Calculated properties

gadolinium zirconium oxide (Gd4Zr3O12) [#2] was studied in r2SCAN, where its largest sphere-integrated spin magnetic moment equals 6.84 μB.
sodium scandium plutonium oxide (Na2ScPuO6) [#148] was studied in r2SCAN+U, where its largest sphere-integrated spin magnetic moment equals 1.23 μB.